DFT results

SOGGA11 run on rhombohedral Mn₂Cr₃AlS₈ (R3̄m), neutral Mn-on-Cr antisite, supercell size: 28 atoms finished: net spin magnetisation per cell = 1 Bohr magnetons, maximum local spin moment = 4.115 Bohr magnetons